{"formula": "AgIn5S4Se4", "sg": "P-42m", "case": "Al substituting for In (next to 2 S and 2 Se), 1 in 10", "xc": "r2SCAN", "a-axis lattice constant [Å]": 5.696, "c-axis length [Å]": 11.70, "⟨dNN⟩ (dopant site, 4-fold coordination) [Å]": 2.356, "ΔV/V (per-atom volumes) [%]": -1.720}
{"formula": "BaSrLa₂CoTe₂O₁₂", "sg": "R3", "xc": "PBEsol+SOC", "remark": "doubtful: it includes the strain energy of another functional's geometry", "Ba₂La₂CoTe₂O₁₂–Sr₂La₂CoTe₂O₁₂ mixing energy (R3̄ endmembers as reference) [meV atom⁻¹]": 2.263}